Computed values

formula; case; method; remark; quadrupole coupling C_Q of ⁷¹Ga [MHz]
low-density amorphous structure of InGaZnO4 at 4.75 grams per cubic centimetre; "Ga atom (bonded to 4 O; 3.32 Å from the defect) at interstitial H (charge -1; as H on metal; nearest metals Ga at 1.6 Å, Ga at 3.3 Å, Zn at 3.5 Å, Zn at 3.5 Å and Ga at 3.6 Å)"; HSE06 on r2SCAN geometries; "such values missed their lab check; a learned potential made the glass; usually not the lowest form at this charge; includes a lasting rearrangement of the glass"; 15.7